Calculated properties

1. amorphous InGaZnO4 cooled from the melt at 270 K/ps, Ga atom (bonded to 4 O; 3.65 Å from the defect) at an O vacancy holding one H (charge +1; as H on metal; the missing O was bonded to 2 In and 2 Zn; nearest metals In at 1.9 Å, In at 2.4 Å, Zn at 2.8 Å, Zn at 2.8 Å and Zn at 3.0 Å): LAK on r²SCAN geometries (remark: such values missed their lab check; a learned potential made the glass) quadrupole coupling C_Q of ⁷¹Ga 14.8 MHz